[DFT-PBEsol] CaF2-type Al2Pt: elastic stiffness c44 = 46.70 GPa
[PET-OMat-S (machine-learned potential)] Ni2OS (R-3m): elastic stiffness c44 = 75.12 GPa, ν (Hill average) = 0.296, vL (polycrystal) = 6.179 km/s, isotropic aggregate VS = 3.324 km/s, Debye temperature derived from elastic moduli = 477.8 K
[SevenNet-l3i5+D3(BJ) (machine-learned potential)] BaSrOS (R3m): elastic stiffness c44 = 40.66 GPa, ν (Hill average) = 0.272, vL (polycrystal) = 4.551 km/s, isotropic aggregate VS = 2.547 km/s, Debye temperature derived from elastic moduli = 293.0 K
[MACE-MPA-0 (machine-learned potential)] MoO9Te2 (P-3m1, #164): elastic stiffness c44 = 160.3 GPa, ν (Hill average) = 0.235, vL (polycrystal) = 7.792 km/s, isotropic aggregate VS = 4.588 km/s, Debye temperature derived from elastic moduli = 627.5 K
[MACE-MPA-0 (machine-learned potential)] Ba2MnFeO6 (P4/mmm): elastic stiffness c44 = 87.20 GPa
[MACE-MPA-0 (machine-learned potential)] O6PbSnSr2 (P4/mmm, #123): elastic stiffness c44 = 58.30 GPa
[DFT-PBEsol] Ba2TiPbO6 (P4mm): elastic stiffness c44 = 74.58 GPa, ν (Hill average) = 0.248, vL (polycrystal) = 5.547 km/s, isotropic aggregate VS = 3.212 km/s, Debye temperature derived from elastic moduli = 436.7 K
[MACE-MPA-0 (machine-learned potential)] Co2PdSi6 (P-3m1, #164): elastic stiffness c44 = 55.36 GPa